DFT results

r²SCAN+rVV10 predicts that the reaction Hf-O + H2 → Hf-H + H-O of one molecule with one Hf-O bond in HfO2 in the amorphous state (at one 2 Å bond picked as typical, with the attacked Hf bonded to 5 O, and the leaving O to 4 Hf at angles of 102°, 108° and 123° to the bond, in the product) (remark: a learned potential made the glass; other bonds change too; the attacked bond doesn't fully break) has a Hf(attacked)–O(leaving) distance of 2.11 Å, a distance between the attacked Hf and the attacking H of the molecule of 1.91 Å, a distance d(H–H) between the molecule's attacking atom and the atom being transferred of 3.21 Å and an internuclear distance r from the migrating H to the leaving-group O of 1.01 Å.